- the reaction CoCl2* → CoCl* + Cl* on Si-terminated CoSi2(111) precovered with 9.0 Cl per nm², 1.12 nm² cell: optB88-vdW//rev-vdW-DF2 (remark: the same calculation in rev-vdW-DF2 missed its lab check on clean surfaces' barriers; the saddle has no imaginary mode on a rigid slab; the surface itself rearranges; the layer rearranges into a higher form than its reference, and a lower one may exist; may include a further rebuilding of the surface; the saddle is mainly another motion than the bond's breaking) transition-state energy relative to that on the clean surface, both referenced to the gas phase 2.87 eV